Relaxed structures from a DFT study of interstitial C near the interface of Al2O3 on 4H-SiC(0001)

They can include metastable forms and reference structures, such as a clean host or a free molecule. Learned potentials proposed many of the starting structures, and made any amorphous part.

A periodic cell (Al50C76H4O81Si75), relaxed in r2SCAN:
286
Lattice="11.0974 0 0 -0.4268 11.0892 0 0.2194 0.2714 24.2736" pbc="T T T"
C 8.198 0.758 0.112
C 0.083 0.037 0.222
C 2.279 2.303 0.236
C 10.332 3.051 0.191
C 7.319 3.714 0.205
C 4.316 4.455 0.203
C 6.49 6.644 0.216
C 3.443 7.477 0.246
C 0.431 8.156 0.214
C 2.626 10.31 0.242
C 5.196 1.472 0.272
C 8.677 8.876 0.281
C 5.601 9.585 0.252
C 1.302 5.194 0.382
C 9.463 5.942 0.426
Si 6.504 0.228 0.807
Si 3.486 0.942 0.837
Si 0.501 1.803 0.773
Si 8.616 2.486 0.775
Si 5.614 3.232 0.829
Si 4.755 6.186 0.781
Si 6.903 8.372 0.828
Si 9.028 10.648 0.844
Si 7.73 5.42 0.892
Si 1.717 6.975 0.858
Si 0.925 9.855 0.867
Si 2.661 4.004 0.961
Si 10.713 4.702 1.049
Si 9.916 7.662 1.003
Si 3.916 9.163 0.951
C 6.48 0.269 2.725
C 3.479 1.012 2.741
C 0.514 1.767 2.707
C 8.61 2.491 2.712
C 5.61 3.232 2.736
C 4.746 6.204 2.716
C 6.917 8.401 2.741
C 9.034 10.634 2.746
C 2.628 3.985 2.815
C 7.735 5.441 2.784
C 1.762 6.934 2.77
C 3.91 9.15 2.815
C 0.91 9.884 2.769
C 10.723 4.706 2.877
C 9.887 7.669 2.853
Si 1.772 0.522 3.375
Si 9.889 1.274 3.362
Si 6.901 1.997 3.358
Si 3.914 2.734 3.392
Si 0.923 3.47 3.428
Si 9.001 4.203 3.424
Si 6.021 4.962 3.382
Si 3.055 5.722 3.404
Si 8.168 7.169 3.419
Si 5.197 7.915 3.388
Si 2.194 8.66 3.414
Si 10.308 9.409 3.416
Si 7.326 10.133 3.378
Si 4.343 10.88 3.392
Si 0.072 6.445 3.458
C 1.768 0.531 5.283
C 9.883 1.277 5.276
C 6.891 2.005 5.271
C 3.907 2.744 5.292
C 0.919 3.479 5.315
C 9.012 4.22 5.314
C 6.025 4.969 5.287
C 3.051 5.713 5.304
C 0.066 6.444 5.337
C 8.165 7.182 5.312
C 5.187 7.92 5.294
C 2.193 8.66 5.311
C 10.303 9.412 5.308
C 7.317 10.138 5.283
C 4.33 10.884 5.291
Si 6.463 0.281 5.91
Si 3.474 1.023 5.915
Si 0.49 1.757 5.923
Si 8.589 2.497 5.92
Si 5.615 3.242 5.91
Si 2.628 3.981 5.923
Si 10.728 4.713 5.937
Si 7.733 5.459 5.928
Si 4.757 6.202 5.931
Si 1.773 6.939 5.947
Si 9.875 7.685 5.933
Si 6.887 8.417 5.931
Si 3.905 9.157 5.924
Si 0.916 9.896 5.926
Si 9.021 10.642 5.915
C 6.45 0.281 7.804
C 3.47 1.029 7.807
C 0.487 1.761 7.816
C 8.579 2.502 7.816
C 5.615 3.252 7.806
C 2.623 3.986 7.817
C 10.726 4.719 7.826
C 7.741 5.47 7.814
C 4.755 6.208 7.826
C 1.769 6.937 7.836
C 9.874 7.693 7.814
C 6.879 8.423 7.824
C 3.897 9.163 7.827
C 0.916 9.893 7.819
C 9.014 10.647 7.806
Si 8.145 0.774 8.44
Si 5.181 1.526 8.429
Si 2.198 2.263 8.444
Si 10.29 2.987 8.439
Si 4.332 4.48 8.444
Si 9.447 5.973 8.448
Si 8.586 8.921 8.447
Si 10.729 11.12 8.437
Si 7.316 3.761 8.458
Si 1.339 5.21 8.458
Si 6.467 6.694 8.467
Si 3.474 7.44 8.466
Si 0.483 8.166 8.459
Si 5.601 9.651 8.472
Si 2.616 10.401 8.457
C 8.118 0.771 10.339
C 5.176 1.544 10.308
C 10.272 2.982 10.329
C 4.328 4.48 10.345
C 9.46 5.995 10.324
C 8.577 8.932 10.33
C 10.728 11.111 10.326
C 2.199 2.275 10.36
C 7.32 3.787 10.383
C 1.334 5.201 10.367
C 6.471 6.694 10.362
C 3.462 7.441 10.373
C 0.488 8.159 10.364
C 5.585 9.65 10.391
C 2.61 10.418 10.371
Si 0.477 1.757 10.909
Si 8.551 2.491 10.901
Si 5.617 3.259 10.939
Si 10.697 4.726 10.949
Si 8.998 10.651 10.918
Si 6.404 0.293 10.998
Si 3.485 1.063 10.967
Si 2.623 3.998 10.955
Si 7.793 5.53 11.046
Si 4.766 6.21 10.96
Si 1.757 6.913 10.976
Si 9.859 7.718 10.975
Si 6.877 8.417 11.012
Si 3.874 9.166 10.988
Si 0.907 9.882 10.966
H 0.51 1.708 12.385
O 10.597 4.699 12.536
H 4.73 6.177 12.455
O 6.174 0.368 12.636
O 3.612 1.16 12.65
O 8.411 2.417 12.561
O 5.588 3.191 12.618
O 2.76 4.028 12.64
O 1.847 6.871 12.648
O 9.745 7.906 12.633
O 6.915 8.285 12.613
O 0.884 9.701 12.624
O 9.073 10.743 12.557
O 8.032 5.685 12.688
O 3.726 9.28 12.651
Al 4.238 10.874 13.513
Al 3.978 2.919 13.588
Al 8.122 7.457 13.585
Al 9.547 1.091 13.737
Al 6.894 2.369 13.749
Al 9.325 4.198 13.651
Al 2.021 8.513 13.682
Al 10.173 9.453 13.704
Al 2.549 5.479 13.923
O 10.299 2.682 14.106
O 10.484 11.162 14.412
O 7.953 1.056 14.627
O 7.719 3.795 14.581
O 8.712 8.934 14.646
O 5.071 1.958 14.682
O 3.893 4.425 14.746
O 2.88 7.159 14.745
O 2.702 10.213 14.656
O 0.471 8.709 14.788
Al 1.103 11.145 14.844
O 2.005 1.772 14.871
Al 0.672 2.902 15.023
O 1.236 4.649 14.954
O 9.721 5.32 15.055
O 5.136 10.515 15.174
O 7.571 6.877 15.252
Al 7.837 5.178 15.709
Al 6.667 11.236 15.815
Al 0.106 5.599 15.95
Al 3.826 9.703 16.128
Al 4.705 1.438 16.33
Al 8.131 8.433 16.251
Al 4.399 4.447 16.434
Al 2.912 7.267 16.497
O 10.899 2.488 16.585
Al 0.392 8.671 16.608
O 0.556 10.666 16.583
O 6.195 4.447 16.681
O 1.045 6.921 16.739
O 4.559 8.118 16.826
O 6.377 1.437 16.913
O 7.343 10.062 16.935
O 2.325 8.97 16.961
O 4.059 2.838 17.234
O 3.278 5.654 17.245
O 9.725 8.505 17.161
O 3.484 11.153 17.167
O 8.741 5.066 17.304
Al 0.172 0.992 17.414
Al 6.859 3.038 17.622
O 0.215 4.822 17.607
Al 9.952 3.637 17.688
O 7.25 7.518 17.75
Al 1.85 10.581 17.876
O 8.515 2.612 17.989
O 1.796 1.277 18.105
Al 1.771 5.429 18.274
Al 5.581 7.89 18.267
Al 8.522 6.445 18.376
O 10.11 0.234 18.502
Al 3.174 2.258 18.68
O 0.603 9.113 18.691
Al 7.082 10.382 18.722
O 2.297 3.841 19.022
Al 9.883 8.983 18.988
O 5.497 9.609 18.986
O 10.526 2.785 19.253
O 6.199 3.517 19.269
Al 9.17 1.516 19.362
O 9.776 7.173 19.382
O 7.4 0.898 19.547
O 5.301 6.545 19.535
O 8.196 9.365 19.61
O 1.653 6.533 19.732
O 2.252 10.673 19.737
O 4.587 1.21 19.759
O 8.033 5.51 19.787
Al 0.954 3.15 19.924
Al 1.671 8.362 19.936
Al 6.358 5.156 19.978
O 3.468 8.476 19.976
Al 4.125 10.318 19.951
O 2.132 1.849 20.447
Al 6.1 2.089 20.351
C 1.917 0.356 20.694
Al 9.369 6.252 20.919
Al 4.28 7.219 20.971
O 10.21 9.454 20.971
O 9.639 1.05 21.137
O 0.67 4.254 21.198
Al 8.453 9.135 21.424
Al 10.663 11.129 21.396
O 4.726 3.041 21.498
Al 1.479 5.871 21.484
O 3.392 5.744 21.615
Al 3.436 1.885 21.748
O 10.949 6.803 21.736
O 8.209 7.365 21.68
O 1.509 8.862 21.661
O 4.388 10.326 21.711
O 7.303 2.339 21.758
O 6.389 5.15 21.821
O 5.697 7.94 21.804
O 2.653 0.295 21.872
O 9.225 4.682 21.994
O 7.225 10.343 21.976
Al 8.298 0.912 22.371
Al 7.645 3.955 22.519
Al 4.113 4.369 22.595
Al 6.801 6.797 22.554
Al -0.041 8.446 22.556
Al 5.709 9.585 22.59
Al 10.819 4.237 22.735
Al 2.805 9.764 22.667
O 2.798 2.899 23.05
O 3.553 8.142 23.089
O 9.321 9.067 23.13
O -0.113 11.314 23.057
O 1.221 5.268 23.228
H 5.463 1.744 23.448
H 9.721 6.277 23.612

A periodic cell (Al50C76H4O81Si75), relaxed in r2SCAN:
286
Lattice="11.0974 0 0 -0.4268 11.0892 0 0.2194 0.2714 24.2736" pbc="T T T"
C 8.248 0.731 0.108
C 0.22 0.052 0.232
C 2.346 2.279 0.2
C 10.378 3.041 0.202
C 7.355 3.686 0.237
C 4.356 4.428 0.2
C 6.538 6.617 0.249
C 0.481 8.143 0.203
C 2.66 10.255 0.246
C 5.246 1.44 0.274
C 3.477 7.403 0.333
C 8.726 8.868 0.273
C 5.64 9.553 0.269
C 1.341 5.181 0.394
C 9.503 5.923 0.438
Si 6.543 0.202 0.814
Si 3.533 0.913 0.819
Si 0.576 1.83 0.782
Si 8.659 2.468 0.783
Si 5.645 3.205 0.837
Si 4.8 6.138 0.817
Si 6.947 8.349 0.84
Si 9.094 10.637 0.807
Si 7.771 5.394 0.915
Si 1.748 6.943 0.911
Si 0.989 9.813 0.898
Si 2.707 3.984 0.952
Si 9.962 7.646 0.994
Si 3.963 9.116 0.972
Si 10.757 4.689 1.07
C 6.516 0.252 2.728
C 3.513 0.99 2.733
C 0.555 1.76 2.709
C 8.645 2.474 2.718
C 5.64 3.214 2.746
C 4.783 6.181 2.743
C 6.955 8.388 2.749
C 9.088 10.627 2.72
C 2.659 3.969 2.814
C 7.769 5.423 2.802
C 1.781 6.919 2.808
C 3.942 9.129 2.83
C 0.944 9.869 2.784
C 10.753 4.694 2.894
C 9.919 7.658 2.85
Si 1.809 0.512 3.379
Si 9.927 1.264 3.361
Si 6.932 1.982 3.362
Si 3.943 2.717 3.393
Si 0.957 3.462 3.438
Si 9.032 4.187 3.436
Si 6.053 4.942 3.399
Si 3.085 5.704 3.418
Si 8.201 7.155 3.427
Si 5.233 7.897 3.402
Si 2.225 8.642 3.436
Si 10.34 9.395 3.42
Si 7.368 10.123 3.371
Si 4.376 10.864 3.396
Si 0.094 6.433 3.479
C 1.79 0.523 5.285
C 9.907 1.269 5.276
C 6.913 1.998 5.274
C 3.927 2.736 5.295
C 0.94 3.473 5.322
C 9.033 4.211 5.324
C 6.048 4.959 5.299
C 3.071 5.704 5.315
C 8.188 7.174 5.32
C 5.211 7.913 5.304
C 2.215 8.654 5.326
C 10.324 9.404 5.31
C 7.346 10.132 5.279
C 4.354 10.877 5.294
C 0.082 6.439 5.353
Si 6.487 0.275 5.91
Si 3.494 1.016 5.918
Si 0.51 1.75 5.926
Si 8.61 2.489 5.924
Si 5.634 3.234 5.915
Si 2.648 3.974 5.93
Si 10.746 4.707 5.947
Si 7.754 5.451 5.937
Si 4.777 6.196 5.939
Si 9.893 7.68 5.944
Si 6.91 8.414 5.935
Si 3.928 9.152 5.934
Si 0.934 9.891 5.933
Si 9.044 10.637 5.919
Si 1.791 6.932 5.958
C 6.463 0.282 7.803
C 3.479 1.028 7.807
C 0.496 1.76 7.816
C 8.59 2.502 7.819
C 5.623 3.252 7.808
C 2.631 3.986 7.822
C 10.735 4.72 7.832
C 7.752 5.47 7.821
C 4.765 6.21 7.832
C 1.78 6.938 7.846
C 9.884 7.694 7.823
C 6.891 8.426 7.829
C 3.91 9.164 7.834
C 0.925 9.893 7.823
C 9.027 10.647 7.809
Si 8.157 0.775 8.442
Si 5.189 1.527 8.426
Si 2.204 2.263 8.444
Si 10.3 2.989 8.441
Si 4.339 4.482 8.447
Si 10.738 11.122 8.444
Si 7.322 3.76 8.461
Si 1.343 5.212 8.466
Si 9.455 5.974 8.458
Si 6.475 6.697 8.47
Si 3.484 7.442 8.476
Si 0.49 8.168 8.467
Si 8.596 8.923 8.456
Si 5.612 9.658 8.479
Si 2.624 10.401 8.46
C 8.125 0.779 10.34
C 5.172 1.552 10.299
C 10.273 2.989 10.326
C 4.321 4.491 10.344
C 9.456 6.001 10.334
C 8.58 8.94 10.336
C 10.729 11.119 10.335
C 2.193 2.283 10.355
C 7.313 3.791 10.386
C 1.323 5.211 10.374
C 6.469 6.704 10.361
C 3.463 7.453 10.384
C 0.486 8.167 10.37
C 5.59 9.669 10.401
C 2.608 10.424 10.367
Si 0.474 1.766 10.913
Si 8.555 2.5 10.898
Si 5.6 3.268 10.939
Si 2.612 4.008 10.95
Si 9 10.659 10.932
Si 6.409 0.32 10.994
Si 3.478 1.069 10.955
Si 10.686 4.729 10.963
Si 7.783 5.536 11.042
Si 4.764 6.218 10.966
Si 1.754 6.924 10.982
Si 9.857 7.724 10.987
Si 6.878 8.428 11.012
Si 3.878 9.183 10.998
Si 0.907 9.889 10.972
H 0.489 1.736 12.394
O 10.55 4.676 12.549
H 4.733 6.179 12.459
O 6.19 0.468 12.638
O 3.585 1.173 12.629
O 8.421 2.426 12.558
O 5.54 3.198 12.612
O 2.712 4.043 12.63
O 9.737 7.909 12.644
O 6.907 8.297 12.609
O 0.878 9.712 12.629
O 9.074 10.754 12.571
O 8.001 5.684 12.687
O 1.826 6.889 12.653
O 3.741 9.321 12.652
Al 4.244 10.932 13.53
Al 3.907 2.925 13.583
Al 9.229 4.204 13.639
Al 8.096 7.465 13.594
Al 6.844 2.302 13.693
Al 2.016 8.563 13.695
Al 10.159 9.458 13.732
Al 9.536 1.109 13.759
Al 2.498 5.523 13.913
O 10.234 2.718 14.192
O 10.48 11.181 14.431
O 7.611 3.771 14.534
O 7.941 1.051 14.624
O 4.989 1.912 14.648
O 2.694 10.266 14.628
O 3.799 4.443 14.733
O 2.881 7.208 14.73
O 8.693 8.914 14.658
O 1.977 1.854 14.841
O 0.453 8.722 14.811
Al 1.108 11.211 14.837
O 1.134 4.746 14.942
Al 0.64 2.979 15.037
O 9.543 5.402 15.016
O 5.206 10.447 15.098
O 7.428 6.907 15.238
Al 7.621 5.179 15.625
Al 7.066 0.179 15.831
Al -0.053 5.74 15.836
Al 3.883 9.736 16.079
Al 8.067 8.407 16.254
Al 4.693 1.599 16.352
Al 4.279 4.562 16.423
Al 2.942 7.336 16.479
O 6.043 4.486 16.596
O 0.595 10.73 16.604
O 10.985 2.542 16.661
O 1.035 6.96 16.729
Al 0.406 8.746 16.654
O 6.369 1.552 16.859
O 4.582 8.159 16.863
O 2.336 9.019 16.889
O 7.331 10.088 16.96
O 3.56 11.238 17.02
O 9.689 8.433 17.102
O 3.953 2.959 17.232
O 3.213 5.755 17.242
O 8.376 4.82 17.273
Al 0.264 1.036 17.457
O 10.891 5.095 17.492
Al 6.942 3.169 17.552
Al 9.897 3.636 17.664
O 7.234 7.46 17.793
Al 2.047 10.682 17.812
O 8.547 2.477 17.887
Al 1.442 5.721 18.131
O 1.845 1.283 18.17
Al 5.545 7.822 18.343
Al 8.38 6.22 18.368
Al 2.83 2.667 18.534
O 1.767 4.056 18.6
O 10.303 0.398 18.745
O 0.47 9.021 18.652
Al 7.062 10.353 18.747
Al 9.851 8.624 18.913
O 5.554 9.515 19.094
O 6.209 3.41 19.237
O 10.408 2.949 19.345
O 9.698 6.93 19.321
Al 9.062 1.664 19.4
O 2.524 10.22 19.401
O 7.395 0.875 19.528
O 5.372 6.41 19.574
O 8.294 9.388 19.562
O 1.563 6.662 19.695
O 8.023 5.318 19.83
Al 1.826 8.555 19.835
Al 0.905 3.316 19.953
Al 6.34 4.998 20.054
O 3.601 8.244 20.078
Al 4.138 10.139 20.066
O 4.694 0.92 20.304
O 2.503 2.573 20.287
Al 6.092 2.026 20.427
Al 10.299 10.997 20.423
Al 9.356 6.153 20.935
O 10.2 9.325 20.928
O 1.173 0.516 20.96
Al 4.353 7.027 21.019
O 9.535 0.989 21.112
O 0.597 4.396 21.212
Al 1.473 5.964 21.441
Al 8.445 9.087 21.425
Al 3.48 1.812 21.514
O 4.843 3.042 21.537
O 3.369 5.625 21.577
O 8.203 7.329 21.645
O 1.528 8.916 21.639
O 7.359 2.314 21.772
O 10.906 6.817 21.753
O 6.429 5.121 21.878
O 5.682 7.864 21.903
O 4.207 10.121 21.876
O 7.176 10.286 21.948
O 9.217 4.671 22.066
C 1.584 0.604 22.169
Al 8.282 0.857 22.376
Al -0.036 8.472 22.484
Al 7.652 3.915 22.56
Al 4.079 4.264 22.594
Al 6.838 6.749 22.592
Al 5.685 9.53 22.62
Al 10.838 4.309 22.774
Al 2.794 9.486 22.783
O 0.56 0.282 22.988
O 2.88 2.844 23.024
O 9.347 9.106 23.108
O 1.241 5.312 23.244
O 3.451 7.879 23.167
H 5.484 1.735 23.45
H 9.754 6.271 23.625

A periodic cell (Al50C76H4O81Si75), relaxed in r2SCAN:
286
Lattice="11.0974 0 0 -0.4268 11.0892 0 0.2194 0.2714 24.2736" pbc="T T T"
C 8.198 0.768 0.112
C 0.096 0.023 0.225
C 2.266 2.299 0.238
C 10.332 3.058 0.185
C 7.319 3.722 0.225
C 4.312 4.451 0.231
C 6.513 6.643 0.232
C 0.443 8.195 0.212
C 5.205 1.479 0.288
C 3.447 7.474 0.291
C 8.668 8.885 0.318
C 5.612 9.579 0.271
C 2.664 10.319 0.314
C 1.3 5.204 0.362
C 9.476 5.961 0.439
Si 6.508 0.238 0.817
Si 0.499 1.804 0.761
Si 8.616 2.494 0.78
Si 5.618 3.233 0.847
Si 4.767 6.18 0.793
Si 3.502 0.967 0.857
Si 7.746 5.423 0.912
Si 1.711 6.985 0.862
Si 6.911 8.365 0.868
Si 0.943 9.863 0.899
Si 9.026 10.658 0.853
Si 2.649 4.004 0.973
Si 10.718 4.71 1.048
Si 9.929 7.677 1.012
Si 3.943 9.152 1.013
C 6.484 0.27 2.734
C 0.511 1.762 2.703
C 8.614 2.494 2.717
C 4.754 6.204 2.728
C 3.482 1.022 2.757
C 5.614 3.236 2.751
C 2.624 3.988 2.823
C 7.744 5.443 2.798
C 1.76 6.937 2.775
C 6.919 8.4 2.768
C 0.92 9.89 2.79
C 9.035 10.638 2.754
C 10.727 4.708 2.877
C 9.896 7.675 2.863
C 3.921 9.148 2.854
Si 1.776 0.53 3.385
Si 9.891 1.275 3.368
Si 6.905 2 3.366
Si 3.917 2.741 3.404
Si 0.92 3.468 3.43
Si 9.007 4.203 3.431
Si 6.028 4.963 3.394
Si 3.057 5.724 3.408
Si 8.177 7.171 3.432
Si 5.206 7.909 3.416
Si 2.196 8.659 3.432
Si 10.313 9.414 3.427
Si 7.329 10.136 3.391
Si 4.348 10.888 3.409
Si 0.074 6.445 3.466
C 1.769 0.534 5.29
C 9.884 1.278 5.281
C 6.894 2.006 5.277
C 3.909 2.748 5.3
C 0.919 3.478 5.316
C 9.015 4.22 5.319
C 6.029 4.971 5.294
C 3.053 5.715 5.307
C 0.068 6.444 5.343
C 8.17 7.183 5.321
C 5.191 7.919 5.311
C 2.194 8.66 5.322
C 10.305 9.414 5.315
C 7.32 10.139 5.292
C 4.333 10.888 5.302
Si 6.467 0.283 5.918
Si 3.475 1.026 5.921
Si 0.49 1.757 5.928
Si 8.592 2.497 5.924
Si 5.618 3.243 5.915
Si 2.628 3.982 5.925
Si 10.729 4.713 5.941
Si 7.737 5.459 5.934
Si 4.759 6.201 5.938
Si 9.878 7.686 5.94
Si 6.892 8.418 5.94
Si 3.907 9.158 5.933
Si 0.916 9.899 5.933
Si 9.023 10.644 5.922
Si 1.774 6.938 5.952
C 6.453 0.282 7.806
C 3.469 1.029 7.808
C 0.486 1.761 7.817
C 8.581 2.502 7.818
C 5.616 3.253 7.807
C 2.622 3.986 7.817
C 10.725 4.718 7.827
C 7.742 5.47 7.817
C 4.755 6.207 7.828
C 1.769 6.936 7.837
C 9.874 7.693 7.818
C 6.882 8.423 7.829
C 3.897 9.163 7.83
C 0.915 9.893 7.822
C 9.015 10.647 7.811
Si 8.148 0.775 8.444
Si 5.181 1.526 8.426
Si 2.196 2.261 8.443
Si 10.29 2.987 8.441
Si 4.332 4.48 8.442
Si 10.729 11.121 8.443
Si 7.318 3.76 8.459
Si 1.336 5.209 8.458
Si 9.447 5.972 8.452
Si 6.467 6.694 8.469
Si 3.474 7.437 8.465
Si 0.482 8.166 8.46
Si 8.588 8.921 8.453
Si 5.603 9.652 8.472
Si 2.615 10.401 8.458
C 8.121 0.773 10.341
C 5.175 1.543 10.3
C 10.272 2.979 10.327
C 4.326 4.479 10.338
C 9.459 5.993 10.326
C 8.577 8.933 10.333
C 10.728 11.111 10.332
C 2.196 2.272 10.354
C 7.321 3.786 10.38
C 1.328 5.199 10.363
C 6.469 6.693 10.36
C 3.46 7.437 10.368
C 0.485 8.157 10.36
C 5.586 9.651 10.385
C 2.608 10.415 10.366
Si 0.476 1.757 10.912
Si 8.553 2.492 10.905
Si 5.615 3.259 10.926
Si 2.619 3.995 10.941
Si 8.998 10.652 10.927
Si 6.406 0.296 10.987
Si 3.484 1.059 10.957
Si 10.693 4.72 10.951
Si 7.79 5.529 11.044
Si 4.763 6.208 10.958
Si 1.754 6.911 10.969
Si 9.858 7.716 10.976
Si 6.876 8.418 11.009
Si 3.876 9.162 10.974
Si 0.905 9.877 10.963
H 0.505 1.721 12.389
O 10.587 4.671 12.537
H 4.724 6.173 12.451
O 6.182 0.381 12.622
O 3.611 1.152 12.635
O 8.421 2.427 12.567
O 5.586 3.197 12.599
O 2.745 4.02 12.622
O 1.833 6.865 12.639
O 9.744 7.9 12.633
O 6.91 8.287 12.609
O 3.741 9.268 12.63
O 0.874 9.685 12.617
O 9.073 10.746 12.565
O 8.023 5.683 12.684
Al 4.249 10.851 13.486
Al 3.973 2.921 13.553
Al 8.115 7.455 13.579
Al 6.881 2.355 13.738
Al 9.307 4.178 13.65
Al 2.005 8.513 13.682
Al 10.178 9.447 13.709
Al 9.545 1.08 13.764
Al 2.533 5.473 13.896
O 10.284 2.674 14.16
O 10.497 11.157 14.415
O 7.938 1.048 14.633
O 5.074 1.954 14.632
O 7.693 3.789 14.574
O 8.71 8.929 14.639
O 2.687 10.181 14.611
O 3.89 4.44 14.703
O 2.873 7.143 14.725
O 0.46 8.699 14.795
O 2.03 1.78 14.868
O 1.226 4.643 14.942
Al 1.116 11.152 14.854
Al 0.679 2.889 15.048
O 9.693 5.331 15.034
O 5.157 10.44 15.106
O 7.542 6.878 15.235
Al 7.802 5.179 15.693
Al 6.624 11.227 15.809
Al 0.083 5.608 15.91
Al 3.835 9.677 16.071
Al 8.139 8.429 16.243
Al 4.637 1.494 16.262
Al 4.365 4.476 16.393
Al 2.9 7.238 16.471
O 10.968 2.454 16.639
Al 0.395 8.687 16.623
O 0.61 10.702 16.593
O 6.145 4.436 16.674
O 1.03 6.909 16.733
O 4.569 8.052 16.824
O 6.285 1.431 16.882
O 2.341 8.931 16.909
O 7.304 10.052 16.937
O 3.451 11.19 16.989
O 3.94 2.882 17.136
O 3.232 5.628 17.245
O 9.721 8.53 17.152
O 8.691 5.032 17.281
Al 0.197 0.958 17.491
Al 6.805 3.006 17.6
Al 9.886 3.614 17.638
O 0.138 4.831 17.556
O 7.327 7.458 17.729
O 8.456 2.529 17.852
Al 1.965 10.592 17.855
Al 1.678 5.447 18.243
Al 5.658 7.731 18.199
O 1.769 1.185 18.328
Al 8.622 6.422 18.368
O 10.092 0.278 18.57
Al 3.039 2.373 18.564
O 0.572 9.136 18.638
Al 7.058 10.346 18.727
Al 9.9 9.026 19
O 5.575 9.381 18.997
O 2.112 3.824 19.069
Al 9.048 1.555 19.343
O 10.309 2.917 19.263
O 6.205 3.504 19.273
O 9.838 7.208 19.375
O 2.691 10.112 19.369
O 7.256 0.869 19.533
O 5.409 6.439 19.525
O 1.642 6.602 19.644
Al 1.865 8.429 19.648
O 8.216 9.376 19.603
O 4.087 1.646 19.817
O 8.185 5.466 19.787
Al 0.704 3.269 20.011
Al 6.516 5.113 19.967
Al 4.231 9.74 20.034
O 3.523 8.128 20.284
Al 5.84 2.191 20.437
Al 9.498 6.304 20.927
O 1.266 1.976 21.005
O 10.222 9.636 21.006
O 9.562 1.174 21.146
O 0.42 4.594 21.083
Al 4.452 6.926 21.065
Al 11.175 0.428 21.336
Al 8.513 9.196 21.405
C 1.43 10.671 21.373
Al 3.069 2 21.456
Al 1.463 6.009 21.46
O 4.639 3.021 21.613
O 3.356 5.636 21.646
O 8.279 7.403 21.628
O -0.014 7.099 21.742
O 1.614 9.363 21.667
O 4.532 10.255 21.69
O 7.215 2.37 21.764
O 6.453 5.179 21.797
O 2.841 0.244 21.873
O 5.749 7.87 21.876
O 7.265 10.359 21.972
O 9.198 4.786 22.094
Al 8.245 0.958 22.357
Al 7.635 3.966 22.54
Al 6.941 6.782 22.57
Al -0.112 8.734 22.587
Al 5.842 9.532 22.616
Al 3.993 4.271 22.686
Al 10.805 4.282 22.737
Al 3.113 9.811 22.815
O 2.734 2.894 23.055
O 3.52 8.094 23.128
O -0.134 11.101 23.059
O 1.198 5.288 23.201
O 9.25 9.046 23.167
H 5.418 1.766 23.466
H 9.738 6.318 23.628
